First-principles data

Compound, Space group, System, Functional, Remark, Result
zirconium dioxide, "Pca2₁, orthorhombic", ruthenium at an interstitial site, HSE06, this charge state isn't settled, "nearest-neighbour Ru–O distance, charge state +5 1.90 Å; nearest-neighbour Ru–O distance, charge state +4 1.90 Å; nearest-neighbour Ru–O distance, charge state +3 1.95 Å; nearest-neighbour Ru–O distance, charge state +2 2.03 Å; nearest-neighbour Ru–O distance, charge state 0 2.02 Å; nearest-neighbour Ru–O distance, charge state -2 2.01 Å"
cubic yttria, "Ia-3, cubic", ruthenium at an interstitial site, DD-RSH-CAM, -, "nearest-neighbour Ru–O distance, charge state +6 1.91 Å; nearest-neighbour Ru–O distance, charge state +5 1.93 Å; nearest-neighbour Ru–O distance, charge state +4 1.94 Å; nearest-neighbour Ru–O distance, charge state +3 2.08 Å; nearest-neighbour Ru–O distance, charge state +2 2.16 Å; nearest-neighbour Ru–O distance, charge state +1 2.20 Å"
trigonal yttrium oxyfluoride, -, ruthenium at an interstitial site, DD-RSH-CAM, -, "nearest-neighbour Ru–O distance, charge state +5 1.93 Å; nearest-neighbour Ru–O distance, charge state +4 1.96 Å; nearest-neighbour Ru–O distance, charge state +3 2.09 Å; nearest-neighbour Ru–O distance, charge state +2 2.14 Å; nearest-neighbour Ru–O distance, charge state +1 2.17 Å; nearest-neighbour Ru–O distance, charge state 0 2.36 Å"
bixbyite In2O3, Ia-3, "Ru on In's site, on the 8a site with 6 O neighbours at a mean 2.18 Å", HSE06, -, "nearest-neighbour Ru–O distance, charge state 0 2.09 Å; displacement of Ru from the lattice site in charge state 0 0.00 Å"
B-tantala, -, ruthenium substitutional on tantalum, r2SCAN, -, "nearest-neighbour Ru–O distance, charge state -2 1.94 Å; displacement of Ru from the lattice site in charge state -2 0.19 Å; nearest-neighbour Ru–O distance, charge state -3 1.96 Å; displacement of Ru from the lattice site in charge state -3 0.27 Å"
α-aluminum oxide, -, ruthenium substitutional on aluminum, r2SCAN, -, "nearest-neighbour Ru–O distance, charge state +2 1.90 Å; displacement of Ru from the lattice site in charge state +2 0.04 Å; nearest-neighbour Ru–O distance, charge state +1 1.94 Å; displacement of Ru from the lattice site in charge state +1 0.05 Å; nearest-neighbour Ru–O distance, charge state 0 2.01 Å; displacement of Ru from the lattice site in charge state 0 0.02 Å"
hafnia, "Pca2₁, orthorhombic", ruthenium at an interstitial site, DD-RSH-CAM, -, "nearest-neighbour Ru–O distance, charge state +5 1.88 Å; nearest-neighbour Ru–O distance, charge state +4 1.89 Å; nearest-neighbour Ru–O distance, charge state +3 1.94 Å; nearest-neighbour Ru–O distance, charge state +2 2.01 Å; nearest-neighbour Ru–O distance, charge state +1 2.00 Å; nearest-neighbour Ru–O distance, charge state 0 2.01 Å"
wurtzite beryllium oxide, "P6₃mc, hexagonal", ruthenium substitutional on beryllium, DD-RSH-CAM, -, "nearest-neighbour Ru–O distance, charge state 0 2.01 Å; displacement of Ru from the lattice site in charge state 0 0.25 Å; nearest-neighbour Ru–O distance, charge state -1 2.06 Å; displacement of Ru from the lattice site in charge state -1 0.04 Å; nearest-neighbour Ru–O distance, charge state -2 1.97 Å; displacement of Ru from the lattice site in charge state -2 0.36 Å"
Pb2ZrTiO6, R3m, Ru on Ti's site, HSE06, -, "nearest-neighbour Ru–O distance, charge state 0 1.92 Å; displacement of Ru from the lattice site in charge state 0 0.13 Å; nearest-neighbour Ru–O distance, charge state -1 2.02 Å; displacement of Ru from the lattice site in charge state -1 0.15 Å; nearest-neighbour Ru–O distance, charge state -2 2.07 Å; displacement of Ru from the lattice site in charge state -2 0.17 Å"
rutile tin dioxide, -, ruthenium at an interstitial site, r2SCAN, -, "nearest-neighbour Ru–O distance, charge state +4 1.96 Å; nearest-neighbour Ru–O distance, charge state +3 2.03 Å; nearest-neighbour Ru–O distance, charge state +2 2.05 Å"
YAG garnet, -, "ruthenium substitutional on aluminum, site 16a, first coordination shell 6 × O, average site–O distance 1.92 Å", HSE06, -, "nearest-neighbour Ru–O distance, charge state +2 1.93 Å; displacement of Ru from the lattice site in charge state +2 0.00 Å; nearest-neighbour Ru–O distance, charge state +1 1.98 Å; displacement of Ru from the lattice site in charge state +1 0.00 Å; nearest-neighbour Ru–O distance, charge state 0 2.03 Å; displacement of Ru from the lattice site in charge state 0 0.00 Å"
rhombohedral perovskite LAO, -, ruthenium substitutional on aluminum, HSE06, -, "nearest-neighbour Ru–O distance, charge state +2 1.91 Å; displacement of Ru from the lattice site in charge state +2 0.00 Å; nearest-neighbour Ru–O distance, charge state +1 1.92 Å; displacement of Ru from the lattice site in charge state +1 0.00 Å; nearest-neighbour Ru–O distance, charge state 0 1.99 Å; displacement of Ru from the lattice site in charge state 0 0.00 Å"
ferroelectric LiTaO3, R3c, Ru on Li's site, DD-RSH-CAM, -, "nearest-neighbour Ru–O distance, charge state -1 2.08 Å; displacement of Ru from the lattice site in charge state -1 0.41 Å"
α-tin monoxide, "P4/nmm, tetragonal", ruthenium at an interstitial site, HSE06, -, "nearest-neighbour Ru–O distance, charge state +2 2.17 Å; nearest-neighbour Ru–O distance, charge state +1 2.17 Å; nearest-neighbour Ru–O distance, charge state 0 2.27 Å"
tetragonal PbTiO3, P4mm, interstitial Ru, r2SCAN, this charge state isn't settled, "nearest-neighbour Ru–O distance, charge state +3 1.92 Å; nearest-neighbour Ru–O distance, charge state +2 2.08 Å"
rutile titanium dioxide, -, ruthenium substitutional on titanium, DD-RSH-CAM, -, "nearest-neighbour Ru–O distance, charge state 0 1.95 Å; displacement of Ru from the lattice site in charge state 0 0.00 Å; nearest-neighbour Ru–O distance, charge state -1 2.01 Å; displacement of Ru from the lattice site in charge state -1 0.00 Å; nearest-neighbour Ru–O distance, charge state -2 2.06 Å; displacement of Ru from the lattice site in charge state -2 0.00 Å"
tetragonal BaTiO3, P4mm, Ru on Ti's site, r2SCAN, the perfect host is probably unstable at 0 K, "nearest-neighbour Ru–O distance, charge state +4 1.86 Å; displacement of Ru from the lattice site in charge state +4 0.12 Å; nearest-neighbour Ru–O distance, charge state +3 1.86 Å; displacement of Ru from the lattice site in charge state +3 0.13 Å; nearest-neighbour Ru–O distance, charge state +2 1.90 Å; displacement of Ru from the lattice site in charge state +2 0.11 Å"
WO3, P21/c, Ru on W's site, DD-RSH-CAM, -, "nearest-neighbour Ru–O distance, charge state +2 1.65 Å; displacement of Ru from the lattice site in charge state +2 0.13 Å; nearest-neighbour Ru–O distance, charge state +1 1.73 Å; displacement of Ru from the lattice site in charge state +1 0.19 Å; nearest-neighbour Ru–O distance, charge state 0 1.76 Å; displacement of Ru from the lattice site in charge state 0 0.22 Å"
cubic STO, -, ruthenium substitutional on strontium, DD-RSH-CAM, -, "nearest-neighbour Ru–O distance, charge state -2 2.09 Å; displacement of Ru from the lattice site in charge state -2 1.69 Å"
paratellurite (tellurium dioxide), -, ruthenium substitutional on tellurium, r2SCAN, this charge state isn't settled, "nearest-neighbour Ru–O distance, charge state -4 2.03 Å; displacement of Ru from the lattice site in charge state -4 0.21 Å"
zircon-type hafnium silicate, -, ruthenium substitutional on hafnium, DD-RSH-CAM, -, "nearest-neighbour Ru–O distance, charge state +2 1.92 Å; displacement of Ru from the lattice site in charge state +2 0.16 Å; nearest-neighbour Ru–O distance, charge state +1 1.95 Å; displacement of Ru from the lattice site in charge state +1 0.34 Å; nearest-neighbour Ru–O distance, charge state 0 2.02 Å; displacement of Ru from the lattice site in charge state 0 0.05 Å"
B-niobium(V) oxide, -, ruthenium substitutional on niobium, r2SCAN, -, "nearest-neighbour Ru–O distance, charge state +3 1.72 Å; displacement of Ru from the lattice site in charge state +3 0.16 Å; nearest-neighbour Ru–O distance, charge state +2 1.76 Å; displacement of Ru from the lattice site in charge state +2 0.14 Å; nearest-neighbour Ru–O distance, charge state -1 1.83 Å; displacement of Ru from the lattice site in charge state -1 0.17 Å"